DFT results

1. 3-atom Cu cluster on bare bixbyite In2O3(111), lowest-lying isomer found, unreacted with the support: DFT (PBEsol) (remark: the same calculation in r2SCAN+rVV10 missed its lab check; rests on an intact structure that is metastable against reacting with the surface) E_detach (one atom to an isolated adatom) 0.50 eV
2. 6-atom Co cluster on α-SiO2(101) (cristobalite) with a surface F density of 4.9 nm⁻², lowest-lying isomer found, unreacted with the support: DFT (PBEsol) (remark: the same calculation in r2SCAN+rVV10 missed its lab check; rests on an intact structure that is metastable against reacting with the surface; a cluster changed between flat and heaped in this method) E_detach (one atom to an isolated adatom) 4.75 eV, energy to split into supported clusters of 4 and 2 atoms 4.87 eV, energy to split into supported clusters of 3 and 3 atoms 5.22 eV
3. supported Ir_3 cluster on a single layer of WS2, lowest-lying isomer found, unreacted with the support: rev-vdW-DF2 (remark: the same calculation in r2SCAN+rVV10 missed its lab check; rests on an intact structure that is metastable against reacting with the surface) E_detach (one atom to an isolated adatom) 2.56 eV
4. a 3-atom Al cluster on Ru(0001), lowest form found, unreacted with the surface: r2SCAN+rVV10 (remark: this method missed its lab check; the program warned about an electronic state) E_detach (one atom to an isolated adatom) 0.50 eV
5. cluster of 5 Cu atoms on the bare GaAs(110) surface, lowest-lying isomer found, unreacted with the support: r2SCAN+rVV10 (remark: this method missed its lab check; an atom lies within the surface; may include a change of the surface itself; rests on an intact structure that is metastable against reacting with the surface) E_detach (one atom to an isolated adatom) 0.82 eV
6. Bi ad-cluster of 5 atoms on W(110), lowest-lying isomer found, unreacted with the support: DFT (PBEsol) (remark: the same calculation in r2SCAN+rVV10 missed its lab check; a larger cell may hold a lower, longer shape) E_detach (one atom to an isolated adatom) 0.09 eV
7. zinc cluster (n = 3) on a bare TiN(111) substrate with an titanium-terminated surface, lowest-lying isomer found, unreacted with the support: DFT (PBEsol) (remark: the same calculation in r2SCAN+rVV10 missed its lab check; the program warned about an electronic state; the slab's magnetism may be an artefact) E_detach (one atom to an isolated adatom) 0.22 eV
8. Pt ad-cluster of 5 atoms on Ti(0001), lowest-lying isomer found, unreacted with the support: RPBE (remark: the same calculation in r2SCAN+rVV10 missed its lab check; a larger cell may hold a lower, longer shape; the slab's magnetism may be an artefact) E_detach (one atom to an isolated adatom) -0.06 eV
9. a 3-atom Ta cluster on Al(111), lowest form found, unreacted with the surface: RPBE (remark: the same calculation in r2SCAN+rVV10 missed its lab check; includes a reaction with the surface) E_detach (one atom to an isolated adatom) 2.48 eV
10. W ad-cluster of 6 atoms on Rh(111), lowest-lying isomer found, unreacted with the support: RPBE (remark: the same calculation in r2SCAN+rVV10 missed its lab check; a larger cell may hold a lower, longer shape; rests on an intact structure that is metastable against reacting with the surface) E_detach (one atom to an isolated adatom) 0.64 eV
11. cluster of 3 Ti atoms on the bare AlN(10-10) surface, lowest-lying isomer found, unreacted with the support: r2SCAN+rVV10 (remark: this method missed its lab check; a much lower form may have been missed; its magnetic state differs between methods; the flat form isn't level) E_detach (one atom to an isolated adatom) 1.11 eV
12. a 6-atom Ag cluster on monolayer h-BN, lowest form found, unreacted with the surface: DFT (PBEsol) (remark: the same calculation in r2SCAN+rVV10 missed its lab check; the program warned about an electronic state) E_detach (one atom to an isolated adatom) 2.49 eV
13. Ir ad-cluster of 4 atoms on Cu(100), lowest-lying isomer found, unreacted with the support: r2SCAN+rVV10 (remark: this method missed its lab check; a larger cell may hold a lower, longer shape; rests on an intact structure that is metastable against reacting with the surface) E_detach (one atom to an isolated adatom) 1.49 eV
14. Ir_6/α-Al2O3(0001) (clean surface), lowest-lying isomer found, unreacted with the support: r2SCAN+rVV10 (remark: this method missed its lab check; the program warned about an electronic state) E_detach (one atom to an isolated adatom) 3.68 eV
15. 6-atom Sb nanocluster on adsorbate-free beta-Mo2N(001), lowest-lying isomer found, unreacted with the support: r2SCAN+rVV10 (remark: this method missed its lab check; a much lower form may have been missed; the slab's magnetism may be an artefact) E_detach (one atom to an isolated adatom) 0.76 eV
16. cluster of 5 copper atoms on the (100) face of silicon (2×1 reconstruction), with one OH and one H coadsorbed on every dimer and all OH lined up on one side of the row, lowest-lying isomer found, unreacted with the support: rev-vdW-DF2 (remark: the same calculation in r2SCAN+rVV10 missed its lab check; an atom lies within the surface; may include a change of the surface itself; includes the cost of raising sunken adatoms to the surface; rests on an intact structure that is metastable against reacting with the surface) E_detach (one atom to an isolated adatom) 0.74 eV
17. Mo_3 cluster on the clean distorted cubic TaN(100) surface, lowest-lying isomer found, unreacted with the support: r2SCAN+rVV10 (remark: this method missed its lab check; rests on an intact structure that is metastable against reacting with the surface; the program warned about an electronic state; the slab's magnetism may be an artefact; a soft, vacancy-free slab, unlike the real crystal) E_detach (one atom to an isolated adatom) 1.64 eV
18. 5-atom Mo cluster on bare Si0.5Ge0.5(100), with buckled dimers (p(2×2)), lowest-lying isomer found, unreacted with the support: r2SCAN+rVV10 (remark: this method missed its lab check; may include a change of the surface itself; an atom lies within the surface; a much lower form may have been missed; rests on an intact structure that is metastable against reacting with the surface) E_detach (one atom to an isolated adatom) 0.64 eV
19. Ru_6/α-MoO3(010) (clean surface), lowest-lying isomer found, unreacted with the support: rev-vdW-DF2 (remark: the same calculation in r2SCAN+rVV10 missed its lab check; may include a change of the surface itself; an atom lies within the surface) E_detach (one atom to an isolated adatom) 1.36 eV
20. Rh ad-cluster of 5 atoms on a freestanding MoS2 sheet one layer thick, lacking one in 16 of its top S atoms, lowest-lying isomer found, unreacted with the support: DFT (PBEsol) (remark: the same calculation in r2SCAN+rVV10 missed its lab check; each separated part has a vacancy of its own; rests on an intact structure that is metastable against reacting with the surface) E_detach (one atom to an isolated adatom) -0.74 eV
21. 6-atom W nanocluster on adsorbate-free beta-Si3N4(0001), lowest-lying isomer found, unreacted with the support: r2SCAN+rVV10 (remark: this method missed its lab check; an atom lies within the surface; rests on an intact structure that is metastable against reacting with the surface; the surface is metastable, as it has a lower form) E_detach (one atom to an isolated adatom) -0.62 eV
22. supported Co_3 cluster on a single layer of WSe2, lowest-lying isomer found, unreacted with the support: r2SCAN+rVV10 (remark: this method missed its lab check; an atom lies within the surface; rests on an intact structure that is metastable against reacting with the surface) E_detach (one atom to an isolated adatom) 0.84 eV
23. a 6-atom Cu cluster on bare Ge(100), with buckled dimers (p(2×2)), lowest form found, unreacted with the surface: DFT (PBEsol) (remark: the same calculation in r2SCAN+rVV10 missed its lab check; an atom lies within the surface; may include a change of the surface itself; includes the cost of raising sunken adatoms to the surface) E_detach (one atom to an isolated adatom) 0.45 eV
24. supported Ru_3 cluster on a single layer of MoSe2, lowest-lying isomer found, unreacted with the support: r2SCAN+rVV10 (remark: this method missed its lab check; rests on an intact structure that is metastable against reacting with the surface) E_detach (one atom to an isolated adatom) 1.79 eV
25. cluster of 6 Rh atoms on the bare TiC(100) surface, lowest-lying isomer found, unreacted with the support: r2SCAN+rVV10 (remark: this method missed its lab check; a larger cell may hold a lower, longer shape; rests on an intact structure that is metastable against reacting with the surface; the program warned about an electronic state) E_detach (one atom to an isolated adatom) 1.31 eV, energy to split into supported clusters of 4 and 2 atoms 1.39 eV, energy to split into supported clusters of 3 and 3 atoms 1.60 eV
26. cluster of 5 Ti atoms on the bare ZrN(100) surface, lowest-lying isomer found, unreacted with the support: RPBE (remark: the same calculation in r2SCAN+rVV10 missed its lab check; the program warned about an electronic state) E_detach (one atom to an isolated adatom) 1.18 eV
27. Al ad-cluster of 5 atoms on Pt(111), lowest-lying isomer found, unreacted with the support: DFT (PBEsol) (remark: the same calculation in r2SCAN+rVV10 missed its lab check; a larger cell may hold a lower, longer shape; rests on an intact structure that is metastable against reacting with the surface) E_detach (one atom to an isolated adatom) -0.20 eV
28. a 6-atom Sb cluster on Mo(110), lowest form found, unreacted with the surface: DFT (PBEsol) (remark: the same calculation in r2SCAN+rVV10 missed its lab check; a larger cell may hold a lower, longer shape) E_detach (one atom to an isolated adatom) -0.08 eV
29. 6-atom molybdenum cluster supported on monolayer SnS2 in the 1T phase, lowest-lying isomer found, unreacted with the support: r2SCAN+rVV10 (remark: this method missed its lab check; a much lower form may have been missed; a larger cell may hold a lower, longer shape; rests on an intact structure that is metastable against reacting with the surface) E_detach (one atom to an isolated adatom) 1.01 eV